First-principles data

YCuS$_{2}$(0 0 1) surface [P2$_{1}$2$_{1}$2$_{1}$, #19], S termination above YCu, from the bulk band edges by r²SCAN => CBM depth below vacuum 4.32 eV